DFT results

Ru(acac)3 adsorbed on Ru(0001) precovered with 5.7 NH per nm², 1.59 nm² cell, acac: acetylacetonate
functional: rev-vdW-DF2
remark: this method missed its lab check on clean surfaces
ΔE_ads (negative for stable adsorption): -1.76 eV
ΔE_ads relative to the clean surface (positive = weaker adsorption): 1.39 eV

the reaction N2H4* → NH2NH* + H* on Ir(111) precovered with 1.9 (MeCp) per nm², 1.61 nm² cell
functional: optB88-vdW//rev-vdW-DF2
remark: the same calculation in rev-vdW-DF2 missed its lab check on clean surfaces' barriers; any barrier to entering the layer is left out
E_TS − E(gas-phase reactant): -0.46 eV

Sn_Ge in free-standing puckered monolayer GeS
functional: HSE06
favoured charge state q for E_F in the middle of the gap: 0.00 e
sole thermodynamically stable charge: 0.00 e

W(110) with 0.9 F per nm² on its terrace, etch step *W + *F → WF(g) (the W is an adatom, and takes F from the terrace), 1.13 nm² cell
functional: transition-state theory on r2SCAN+rVV10
remark: not checked against measurements; a higher saddle may lie on the way; the products lie above the transition state; the saddle may be that of another motion
log10 of the barrier-crossing rate constant in s⁻¹ at 25 °C: 6.1
log10 of the barrier-crossing rate constant in s⁻¹ at 250 °C: 9.0
log10 of the barrier-crossing rate constant in s⁻¹ at 600 °C: 10.6

short-circuited Ru(0001)/Hf₀.₅Zr₀.₅O₂(111)/Ru(0001) capacitor with a polar Pca2_1 film, 6 cation planes thick, ordered alloy, hcp Ru strained to fit the film, abrupt single-domain model, polarization counted from cubic fluorite, with Al in place of all the outermost cations and 1/2 O removed for each outermost cation at its top interface, at the top electrode
functional: r2SCAN+rVV10
remark: this method missed its lab check; includes any change in the interface's bonding
change in electron barrier height on polarisation reversal (pointing away from the electrode minus towards it): 0.13 eV
thick-film-scaled ΔΦ_B for electrons (P away from electrode − P toward electrode): 0.13 eV
screening length λ_eff: 0.019 Å

the reaction SiH3SiH* → SiH3* + SiH* on Si-terminated NiSi2(111)
functional: harmonic transition-state theory on RPBE//rev-vdW-DF2
base-10 logarithm of the forward reaction rate constant in s⁻¹ at 200 °C: 9.4
base-10 logarithm of the forward reaction rate constant in s⁻¹ at 300 °C: 10.0
base-10 logarithm of the forward reaction rate constant in s⁻¹ at 400 °C: 10.4
log₁₀(k_−1/s⁻¹), reverse step, per site with θ = 1 for each reacting adsorbate, T = 300 °C: 7.8

H-terminated Si(001)-(2×1) stepped surface whose SB step edges are rebonded, reaction Si3H8(g) + H* → Si2H5* + SiH4(g) (exchange with a surface group; the molecule's Si atom gives one of its own H atoms to the leaving group, and takes the surface's) at a surface Si atom that is rebonded to a step, 4.73 nm² cell
functional: ωB97M-V//r2SCAN+rVV10
remark: not checked against measurements
adsorption energy before reaction, E(adsorbed) − E(separated): -0.59 eV
energy of reaction between isolated reactants and isolated products: -0.48 eV
E_rxn with the gaseous product still adsorbed, relative to the separated reactants: -0.81 eV
energy cost of desorbing the gaseous product from the surface: 0.33 eV

arsenic dangling bond backed by two gallium atoms in the vicinity of the interface of Al₂O₃ with arsenic-terminated GaAs(001), 0.7 Å into the GaAs from interface 1, the upper As-terminated (001) face of GaAs against Al2O3, total charge +1, reaction: As-H + H on an anion → bare As + H2
functional: r2SCAN
remark: one path at one site in one model; the bonds that change differ from those named; only H's modes are counted; not checked against measurements
ΔZPE of the forward barrier for H: -0.125 eV
ZPE(TS) − ZPE(initial state), D isotope: -0.088 eV
ZPE(transition state) − ZPE(final state) for hydrogen: 0.002 eV
zero-point correction to the reverse barrier with deuterium: 0.001 eV
reaction-energy shift from zero-point motion for ¹H: -0.127 eV
change in reaction energy due to zero-point energy, deuterated: -0.090 eV